When AgTeO3 (P21/m) is calculated with r2SCAN, the net magnetic moment μ is 0.0 μB/atom.

When Ba2HfS5 (P2) is calculated with r2SCAN+rVV10, the net magnetic moment μ is 0.0 μB/atom.

When BiNi₂Y₅ (I4/mcm) is calculated with r2SCAN, the net magnetic moment μ is 0.0 μB/atom.

When Cs5Cd4As2Te2I3 (Pmmm) is calculated with r2SCAN+rVV10, the net magnetic moment μ is 0.0 μB/atom.